Simulation summary

Q: What does DFT (HSE06) give for In3VO6 [R-3] (start: HSE06)?
A: The E_g (HSE06 starting point for G₀W₀) is 1.54 eV.

Task: estimate the r²SCAN result for the LaAuO3 (100) surface [Pbcm].
Answer: E_vac − E_VBM 5.0 eV

Task: estimate the r²SCAN result for NaNbN2 [R-3m].
Answer: magnetization M 0.0 Bohr magnetons per atom

Q: What does r²SCAN's bands fitted to HSE06's (with spin-orbit coupling) give for Ba4VN4 [P-1] (temperature: 600, bands: hse06, doping: 19)?
A: The signed HSE06+SOC energy gap of the underlying bands (negative = overlap) is 0.42 eV.